DFT results

According to r2SCAN+rVV10, the etch step (*GeH)(*Si)2Si(OH) + HF(g) + H2O(g) → (*GeH)(*Si)2SiF + H2O(g) + H2O(g) (HF replacing OH, with H2O as the proton's relay) on OH/H-terminated Si0.5Ge0.5(100) (OH on Si and H on Ge in each dimer, alternating sides of the row) (Si site with initial bond lengths Si–O 1.66 Å, Si–Si 2.35 and 2.36 Å, Si–Ge 2.47 Å, cleavage of the 1.66 Å bond, 1.22 nm² surface cell) (remark: one random arrangement of the alloy) has a length of the new Si-F bond in the product of 1.62 Å.
At the r2SCAN+rVV10 level, the etch step (*N)(*O)2Si(NH2) + HF(g) + H2O(g) → (*O)2SiF(NH2) + *NH + H2O(g) (HF breaking the Si-N back bond, with H2O as the proton's relay) on amorphous Si2N2O with 1.7 × 10¹⁴ NH2/cm², 3.4 × 10¹⁴ OH/cm² and 3.4 × 10¹⁴ NH/cm² (at the Si atom initially bonded to two O (1.63, 1.64 Å) and two N (1.71, 1.72 Å), 1.72 Å bond cleaved, 1.18 nm² surface cell) (remark: its edge-sharing tetrahedra may be unusually reactive; one patch of a glass that a learned potential made; one site of one small amorphous model; the surface is metastable, as it has a lower form) shows a length of the new Si-F bond in the product of 1.61 Å and a length of the new N-H bond in the product of 1.01 Å.